- YAG (Y3Al5O12) in Ia-3d, Sc on Y's site: r²SCAN Bader charge of the Sc atom (defect charge 0) 2.15 e, Bader charge of the Sc atom (defect charge -1) 1.81 e
- ScF3(100) at its fivefold site, top Sc atom (originally bonded to 5 F) carrying 1 OiPr (the surface has 1 F fewer), 1.62 nm² surface cell: r²SCAN+rVV10 (remark: includes a rearrangement of the surface) Bader charge of the Sc atom 2.23 e, total Bader charge of the ligands -0.61 e, outward displacement of the Sc atom 0.01 Å, length of the Sc atom's shortest bond to the surface 1.95 Å, number of the Sc atom's remaining bonds to the surface 4